Calculated properties

Formula; Symmetry; Case; Method; Remark; Result
polar orthorhombic (Pca21) ZrO2 with Sc on 6.25% of the cation sites and compensating vacancies on 1.56% of the O sites; -; (111) film at +3% biaxial strain, one quasi-random Zr30Sc2O63 cell; r²SCAN+rVV10; "not checked against measurements; the polar phase is strongly distorted"; "cell length a 5.322 Å; b lattice parameter 5.120 Å; unit-cell edge c 5.141 Å"
clean (110) facet of Mo; -; "reaction Mo(cht)(CO)3 → Mo(cht)(CO)2* + CO* (Mo(cht)(CO)3 = tricarbonyl(cycloheptatriene)molybdenum) at a full inhibitor layer of aniline (bound by aniline → C6H6N* + ½ H2; 2.6 per nm²), less one molecule per cell,, surface cell area 1.54 nm², p = 10 Pa"; transition-state theory on rev-vdW-DF2//r²SCAN+rVV10; "not checked against measurements; a spectator ligand has slipped on or left its metal; an unconfirmed saddle; the product can fall back, so it assumes a further step that takes 1 s; with estimated vibrations"; "lg(r_net / s⁻¹) per site, competing pathways excluded, T = 150 °C -12.2; lg(r_net / s⁻¹) per site, competing pathways excluded, T = 250 °C -9.7; lg(r_net / s⁻¹) per site, competing pathways excluded, T = 350 °C -8.1"
Ru; P63/mmc; Se on Ru's site at the I1 stacking fault on (0001); r2SCAN; "not checked against measurements; the reference site may not be converged"; ΔE_seg (site adjacent to the fault plane, nearest position, negative = segregation favored) -0.501 eV
Cu; Fm-3m; Mn on Cu's site; PBEsol; this method missed its lab check; isotropic elastic dipole (positive for lattice expansion) 2.3 eV
short-circuited W(110)/wurtzite GaN(0001)/W(110) capacitor; -; 8 cation planes thick, bcc W strained to fit the film, single domain; PBEsol on r²SCAN+rVV10 geometries; "the same calculation in HSE06 missed its lab check; an interface reacted; a band edge is near the Fermi level in r2SCAN+rVV10, so carriers may spill into the film; in GaN, electron barriers came out too high and hole barriers too low"; "Schottky barrier for electrons Φ_Bn (P away from the contact) 0.07 eV; n-type Schottky barrier with polarisation pointing towards the interface 1.05 eV; hole SBH at the interface on the tail side of the polarization vector 1.82 eV; hole SBH at the interface on the head side of the polarization vector 0.85 eV"
wurtzite AlN with 8.33% La on the cation sublattice; -; (0001) film, in-plane biaxial strain -3%, a single quasi-random Al₄₄La₄N₄₈ configuration; PBEsol; not checked against measurements; "cell length a 3.091 Å; unit-cell edge c 5.180 Å"
β-Si₃N₄(0001) with 6.0 surface NH₂ and 6.0 surface NH species per square nanometre; -; "reaction N-SiH2Cl* + N2H4 → N-SiH2(NHNH2)* + HCl (co-reactant's ligand exchange; following N-H* + SiH2Cl2 → N-SiH2Cl* + HCl; the grafted Si is bonded to one NH of the surface), surface supercell of 1.50 nm²"; ωB97M-V//r²SCAN+rVV10; not checked against measurements; ΔE_ads before reaction (negative if bound) -0.45 eV
non-crystalline In–Ga–Zn oxide with [In]:[Ga]:[Zn] = 2:2:1; -; "Ga atom (bonded to 4 O; 2.54 Å from the defect) at interstitial H (charge +1; as a hydroxyl; nearest metals Ga at 2.5 Å, Ga at 2.5 Å, In at 2.6 Å, Ga at 2.7 Å and In at 3.1 Å)"; r2SCAN; "such values missed their lab check; a learned potential made the glass"; "⁷¹Ga quadrupolar coupling constant C_Q -11.7 MHz; EFG asymmetry parameter η 0.38"
amorphous Ga2O3; -; defect-free, quenched sample 4; HSE06 ΔSCF on r²SCAN geometries; "such values missed their lab check; a learned potential made the glass"; avg. O 1s − Ga 2p BE separation shift (sample minus β-Ga₂O₃ crystal) -0.12 eV
diamond cubic Si; -; interstitial Fe adjacent to B at a substitutional site, charge 0, spin 3/2, about C3v symmetry, nucleus: Si with 4 Si at 2.36 to 2.39 Å and 1 Fe at 2.81 Å, 2.81 Å from the atom with the most spin, mean of 3 alike; PBEsol on HSE06 geometries; -; net unpaired spin inside the atomic Voronoi polyhedron 0.003 electrons
TaPd2; Immm; r2SCAN structure, axes a < b < c; r2SCAN; -; average carrier speed at the Fermi level 6.01 ×10⁵ m/s
NiSi; Pnma, orthorhombic; suspended (010)-oriented film, 1.17 nm in thickness,, 7-atomic-layer slab, ordered F adsorption on the top side at a coverage of 3.5 × 10¹⁴ atoms/cm², conduction along [100] at 300 K; PBEsol on rescaled r²SCAN geometries; not checked against measurements; "width-normalised Sharvin conductance G_Sh/W 7.87 G₀/nm; G_ballistic/A 0.523 ×10¹⁵ S/m²; ballistic conductance per area normalized to the bulk value 0.800; electrical conductivity normalized to the bulk value for the same constant relaxation time 0.535; ballistic conductance normalised by that of the bare film for the same transport direction 0.872"
amorphous In-Ga-Zn oxide (In:Ga:Zn = 2:3:1); -; Ga atom (bonded to 4 O at 1.84 to 2.00 Å), defect-free, quenched sample 1; LAK on r²SCAN geometries; "such values missed their lab check; a learned potential made the glass; the sign means little, as η is near 1"; ⁷¹Ga quadrupolar coupling constant C_Q -18.1 MHz
gas-phase dissociative electron attachment e⁻ + Nb(NtBu)F → Nb(NtBu) + F⁻; -; -; PBE0-D3(BJ)//ωB97X-D3(BJ); not checked against measurements; thermodynamic threshold (T = 0 K) 2.58 eV
InSb; F-43m, cubic; [100] tensile deformation with full transverse and shear relaxation; r2SCAN; -; small-strain Young's modulus 40 GPa
amorphous Al2O3 on amorphous In3GaZn2O8; -; "O atom (bonded to 1 Al at 1.90 Å and 2 In at 2.00 to 2.10 Å; 2.8 Å from the defect's centre; 0.6 Å into the amorphous In3GaZn2O8 from the interface) at an O vacancy with added F (charge +1; 2.6 Å into the amorphous In3GaZn2O8 from the interface) in a stack"; r²SCAN ΔSCF on HSE06 geometries; "atoms' shifts narrowly missed their lab check; one small model of the interface"; ΔE_B(O 1s) referenced to the average line position inside the a-In₃GaZn₂O₈ layer without the defect 0.30 eV
an isolated pair of neutral Zn and Pd atoms; -; lowest electronic state found, relative to the separate atoms; scalar-relativistic r²SCAN; not checked against measurements; potential energy of interaction with the atoms 2.2 Å apart -1.404 eV
gas-phase ion-pair formation e⁻ + GaMe2(hfac) → GaMe2⁺ + hfac⁻ + e⁻; -; hfac: hexafluoroacetylacetonato; r²SCAN-D4//ωB97X-D3(BJ); not checked against measurements; thermodynamic threshold (T = 0 K) 6.83 eV
3-layer stack of H-MoTe2 in AbA BcB CaC stacking; -; site letters run upward through the stack, cations lowercase and anions uppercase; LDA; not checked against measurements; "lattice constant set equal to that of the freestanding monolayer 3.465 Å; potential step (top vacuum minus bottom vacuum) -139.2 mV; out-of-plane dipole moment per unit area P_2D (positive upward) -1.233 pC/m"
m-ZrO₂ (P21/c); -; in-plane cell vectors of the polar phase's (111) plane scaled by +3% biaxial strain, own orientation of lowest energy; PBEsol; not checked against measurements; energy referenced to the polar Pca21 film -54.2 meV per formula unit
the gas-phase dissociation GaMe3(PH3) → GaMe2(PH3) + CH3; -; -; r²SCAN-D4//ωB97X-D3(BJ); not checked against measurements; bond dissociation energy at 0 K 2.91 eV
SeOCl₂ → SeOCl + Cl (gas phase); -; -; PBE0-D3(BJ)//ωB97X-D3(BJ); not checked against measurements; bond dissociation energy at 0 K 2.22 eV
Zr adatom on substrate-free graphene with a 5/7-ring tilt grain boundary of misorientation 21.8°; -; adsorbed state, 96-atom supercell of the sheet; r²SCAN+rVV10; -; work function on the side with the atom 3.80 eV
aqueous complexation reaction Co(C₂H₃O₂)(H₂O)₅⁺ + C₂H₃O₂⁻ = Co(C₂H₃O₂)₂(H₂O)₄⁰ + H₂O; -; ligand, in any protonation state: acetate; r²SCAN-D4/SMD//B3LYP-D4 with 12 explicit outer waters; "the same calculation in ωB97M-V/SMD missed its lab check; the method's mean absolute error on like measurements is 1.9 log units"; common logarithm of the equilibrium binding constant at 25 °C 2.3
HfZrO4; P-1; Al on Hf's site, an ordered alloy; r2SCAN; -; "net atomic charge of Al from Bader analysis, defect charge state +1 2.60 e; net atomic charge of Al from Bader analysis, defect charge state -1 2.59 e"
Mo_3 cluster on α-cristobalite SiO₂(101) (4.9 NH₂/nm²); -; adsorbed without reacting with the surface; r²SCAN+rVV10; "this method missed its lab check; may include a change of the surface itself; rests on an intact structure that is metastable against reacting with the surface; the program warned about an electronic state; the surface is metastable, as it has a lower form"; energy of the heaped or upright form less the flat-lying form -0.31 eV
In₂O₃ with an amorphous structure; -; "O atom (bonded to 4 In; 2.99 Å from the defect) at an O vacancy (charge +2; the missing O was bonded to 3 In; nearest metals In at 2.5 Å, In at 2.9 Å, In at 3.2 Å, In at 3.6 Å and In at 3.8 Å)"; LAK on r²SCAN geometries; "such values missed their lab check; a learned potential made the glass; includes a lasting rearrangement of the glass"; ¹⁷O quadrupolar coupling constant C_Q -1.82 MHz
SiHBr(a) → SiH(a) + Br(a) on the W(110) facet; -; -; RPBE//rev-vdW-DF2; not checked against measurements; reaction energy E_rxn, non-interacting separate adsorbates -0.75 eV
perovskite-type BaTiO₃ in which gallium replaces 1 of the titanium atoms and fluorine replaces 1 of the oxygen atoms in 8 formula units; -; lowest-energy configuration found, zero stress, space group Cm, pseudocubic axes with a ≤ b ≤ c; LDA; not checked against measurements; "a-axis length 3.921 Å; b-axis lattice constant 3.921 Å; cell parameter along the c axis 4.003 Å; V/f.u. 61.54 Å3; mean metal–anion–metal bridging angle between octahedra 175.8 degrees"
the gas-phase dissociation AlMe2(dmp)⁺ → AlMe2 + dmp⁺ (rearranged); -; dmp: 3-dimethylaminopropyl; ωB97M-V//ωB97X-D3(BJ); not checked against measurements; D(0 K) 1.97 eV
elementary step TiF₂* + H* ⟶ TiF* + HF* on Al-terminated γ-phase TiAl(110); -; -; harmonic transition-state theory on rev-vdW-DF2; "this method missed its lab check on barriers; the saddle is only one stage's, and another may be higher; DFT didn't follow the whole path"; "common logarithm of the rate constant of the forward reaction in s⁻¹ per site, at 200 °C and unit coverages -15.1; common logarithm of the rate constant of the forward reaction in s⁻¹ per site, at 300 °C and unit coverages -9.8; common logarithm of the rate constant of the forward reaction in s⁻¹ per site, at 400 °C and unit coverages -6.0; log10 k_b (s⁻¹ per site, unit coverages) at 300 °C 10.7"
InGaZnO₄ with an amorphous structure; -; "Zn atom (bonded to 4 O; 2.50 Å from the defect) at interstitial H (charge +1; as a hydroxyl; nearest metals Zn at 2.5 Å, Ga at 2.5 Å, In at 2.6 Å, Zn at 2.6 Å and In at 2.9 Å)"; HSE06 on r²SCAN geometries; "such values missed their lab check; a learned potential made the glass; includes a lasting rearrangement of the glass"; C_Q (e²qQ/h) of ⁶⁷Zn 21.5 MHz